Calculated properties

According to HSE06, monoclinic Tl3In3CrBr8 (C2/m, monoclinic) has a calculated Eg^dir of 2.13 eV and a calculated energy gap including spin-orbit interaction of 2.10 eV. According to r2SCAN, hexagonal Ni12Pt2Si7 (P-6, hexagonal) has an electronic density of states N(EF) with SO coupling of 0.38 per eV per atom and a cohesive energy including spin-orbit coupling of 5.15 eV/atom.